At the DD-PBE0 on HSE06 geometries level, Y_Ge–P_Ge in α-quartz GeO2 (charge +1, spin 1/2, about C1 symmetry, nucleus: P with 4 O at 1.49 to 1.56 Å, part of the defect, 3.65 Å from the atom with the most spin) (remark: a lower, rearranged state exists) shows a net spin on the atom (in its Voronoi cell) of 0.000 electrons.
At the HSE06 hybrid DFT level, a Ba_Hf center in zircon-type HfSiO4 (remark: this charge state isn't settled) shows a distance from the Ba atom to its nearest neighbour, O (charge -2) of 2.37 Å and a displacement of the Ba atom from the lattice site (charge -2) of 0.00 Å.
According to DD-r²SCAN, an Os_Ti center in rutile TiO2 (total magnetic moment 0 μB for q = +4 and 1 μB for q = +3) (remark: an unsure charge correction; depends on the cell's size; such barriers missed their lab check, and real ones can be far lower) has a Marcus capture barrier (electron capture at charge +4) of 1.19 eV.
According to DFT (PBEsol), a Sb monomer at a close-packed step on Rh(100) has a distance to the nearest Rh atom (at the step's foot) of 2.66 Å, a Bader charge (at the step's foot) of 0.44 e and a magnitude of its Hirshfeld spin moment (at the step's foot) of 0.00 μB.
At the PBEsol+SOC + Landauer transport level, the Mo-doped Σ3 (111)[1-10] coherent twin grain boundary of fcc Ir (occupying Ir lattice sites, 1.3 solutes per nm²) (remark: the same calculation in r2SCAN missed its lab check on pure metals' clean boundaries; may not be converged) shows a specific resistance added to the clean boundary's of 0.062 fΩ m², a specific resistance of 0.199 fΩ m², a mean electron reflection probability of 26.5 % and a Landauer conductance per area of 1.333 ×10¹⁵ S/m².
At the r²SCAN with a full core hole level, an O atom (neighbours Ga at 1.83 Å (which has 4 O), Zn at 1.94 Å (4 O), Zn at 2.02 Å (4 O); 3.4 Å from the defect) at an O vacancy (charge 0; the missing O was bonded to 1 Ga and 3 Zn; nearest metals Ga at 1.6 Å, Zn at 1.8 Å, Zn at 2.5 Å, Zn at 2.7 Å and Ga at 3.6 Å) in gallium zinc oxide (amorphous, 1 Ga per 1 Zn) (broadening of 1 eV, energy axis shifted so the ZnO peak matches experiment) (remark: such values missed their lab check; a learned potential made the glass) shows an onset of the O K-edge absorption (where the cross-section reaches 0.25 Mb) of 531.78 eV, a centroid of the O K-edge absorption (over 528 to 548 eV) of 538.87 eV, a peak energy of the O K-edge absorption (1st of 3 peaks) of 534.5 eV, a peak energy of the O K-edge absorption (2nd of 3 peaks) of 538.0 eV and a peak energy of the O K-edge absorption (3rd of 3 peaks) of 543.6 eV.
At the PBEsol + harmonic transition-state theory on rescaled r²SCAN geometries and vibrations level, an extra Cl atom in amorphous Ir45Ta55 (mean over cells, no tunneling) (remark: not checked against measurements; the glass itself settled at a site, which makes this unsure; a most stable site has a host atom moved to another place, and a lower one may have been missed; an unconverged hop may be higher; a site's energy may be too low, if the glass itself settled; for H in metallic glasses such barriers are mostly above the measured ones; a learned potential made the glass; may be off by several orders of magnitude) shows a log10 of the diffusivity in m²/s (25 °C) of -49.2, a log10 of the diffusivity in m²/s (100 °C) of -40.7 and a log10 of the diffusivity in m²/s (400 °C) of -25.6.
At the RPBE on rescaled r²SCAN geometries level, the Mn_Ru-H_i pair in hexagonal Ru (space group P6_3/mmc) (96-site cell, d_pair = 4.48 Å, 1 host neighbor in common, CN(H–Ru) = 6) (remark: not checked against measurements; the functionals find different magnetic states) shows a binding energy (positive if they attract) of 0.008 eV.
According to LAK on r²SCAN geometries, an O atom (bonded to 2 In and 1 Ga; 3.14 Å from the defect) at interstitial H (charge -1; as a hydroxyl; nearest metals Ga at 2.6 Å, In at 2.7 Å, In at 2.8 Å, In at 3.0 Å and In at 3.4 Å) in amorphous indium gallium zinc oxide with an atomic ratio of In:Ga:Zn = 3:2:1 (remark: such values missed their lab check; a learned potential made the glass; it may ionize in a larger cell; metals trap two of the electrons, and in HSE06 such forms are almost never as stable as charge +1) has a quadrupole coupling C_Q of ¹⁷O of 5.58 MHz.
At the PBEsol ΔSCF on r²SCAN geometries level, S_O–In_Hf in monoclinic HfO2 (space group P2_1/c) (charge +1, on the O site with 3 Hf at 2.04 to 2.14 Å, atom: In with 6 O at 2.05 to 2.47 Å and 1 S at 2.42 Å, part of the defect) (remark: such values missed their lab check, which had only other elements) shows a core-level In 3d binding-energy shift (relative to In on Hf's site at charge -1) of 0.73 eV.
According to ωB97M-V/SMD//B3LYP-D4 with no outer waters, the formation of [Zn(C6H6NO6)(H2O)2]⁻ from [Zn(H2O)6]²⁺ and C6H6NO6³⁻ with release of 4 H2O in aqueous solution (ligand, in any protonation state: nitrilotriacetate) (remark: this method missed its lab check; the method's mean absolute error on like measurements is 9.3 log units) has a log10 of the binding constant at 25 °C of 29.4 and a standard Gibbs energy of reaction at 25 °C of -167.9 kJ/mol.
According to rev-vdW-DF2//r²SCAN+rVV10, the etch step (*O)Si(OH)3 + H2O(g) → *OH + Si(OH)4(g) (H2O breaking the last Si-O back bond; once the site has reacted with 2 H2O) on α-cristobalite SiO2(101) with 4.9 NH2 per nm² (1.63 nm² cell) (remark: not checked against measurements; the surface is metastable, as it has a lower form) has an adsorption energy before reaction (negative if bound) of -0.65 eV, a reaction energy (from the separated reactants to the separated products) of 0.62 eV, a reaction energy (from the separated reactants to the adsorbed products, before desorption) of -0.65 eV and a desorption energy of the gaseous product of 1.27 eV.